- Lu2(CN2)3 [R32, #155]: r2SCAN meta-GGA frequency of the strongest IR mode 2090 cm⁻¹, absolute infrared intensity of the most intense band 12973 km/mol, sum of IR intensities 18528 km/mol, highest polar longitudinal optical phonon frequency 2267 cm⁻¹
- CsAg3Se2 [C2/m, #12]: r²SCAN+rVV10 and r²SCAN frequency of the strongest IR mode 96 cm⁻¹, absolute infrared intensity of the most intense band 185 km/mol, sum of IR intensities 550 km/mol, highest polar longitudinal optical phonon frequency 178 cm⁻¹
- BiSiSe3 [R-3]: r²SCAN+rVV10 and r²SCAN frequency of the strongest IR mode 404 cm⁻¹, absolute infrared intensity of the most intense band 875 km/mol, sum of IR intensities 1701 km/mol, highest polar longitudinal optical phonon frequency 423 cm⁻¹
- K3ScV2O8 [P-3m1]: r2SCAN meta-GGA frequency of the strongest IR mode 754 cm⁻¹, absolute infrared intensity of the most intense band 6129 km/mol, sum of IR intensities 12959 km/mol, highest polar longitudinal optical phonon frequency 1011 cm⁻¹